DFT results

* Cu<sub>6</sub>SeS<sub>5</sub> (space group Cm), -2.4% equibiaxial strain in (010), other strain components zero: DFT (r2SCAN) ⟨d<sub>NN</sub>⟩ 2.189 Å, shortest Se–neighbor distance in the first coordination shell 2.219 Å, longest Se–neighbour distance in the first coordination sphere 2.336 Å
* 1T-SnSe2 (space group P-3m1), +1.5% shear strain between [1-100] and [11-20]: PBE+D3(BJ) ⟨d<sub>NN</sub>⟩ 2.722 Å, shortest Se–neighbor distance in the first coordination shell 2.722 Å, longest Se–neighbour distance in the first coordination sphere 2.741 Å
* TiNi (space group Cmcm), same cell size and shape as ZrNi: DFT (r2SCAN) ⟨d<sub>NN</sub>⟩ 2.626 Å, avg. NN distance at the Ti site (7 neighbors) 2.697 Å
* K<sub>3</sub>BaSe<sub>2</sub>I (space group P4/mmm), same cell size and shape as K<sub>3</sub>BaSe<sub>2</sub>Br: DFT (PBEsol) ⟨d<sub>NN</sub>⟩ 3.230 Å, avg. NN distance at the I site (6 neighbors) 3.249 Å
* TiSnF<sub>8</sub>, 2D sheet, biaxially strained in plane by +2%: DFT (PBE) ⟨d<sub>NN</sub>⟩ 1.900 Å, geometric thickness (center to center of the outermost atoms) 3.789 Å, shortest F–neighbor distance in the first coordination shell 1.779 Å, longest F–neighbour distance in the first coordination sphere 2.132 Å
* CuAu-ordered GaP<sub>0.5</sub>As<sub>0.5</sub>, same cell size and shape as Al<sub>2</sub>PAs: DFT (r2SCAN) ⟨d<sub>NN</sub>⟩ 2.401 Å, avg. NN distance at the Ga site (4 neighbors) 2.415 Å
* ordered Hf<sub>0.5</sub>Zr<sub>0.5</sub>S<sub>2</sub> (space group P2/m), shear strain of +6.75% between the [010] and [100] directions: PBE+D3(BJ) ⟨d<sub>NN</sub>⟩ 2.536 Å, shortest S–neighbor distance in the first coordination shell 2.533 Å, longest S–neighbour distance in the first coordination sphere 2.557 Å
* In2GaAlAs4 (space group Cm), on the lattice of In2GaAlP4: DFT (PBEsol) ⟨d<sub>NN</sub>⟩ 2.408 Å, avg. NN distance at the As site (4 neighbors) 2.454 Å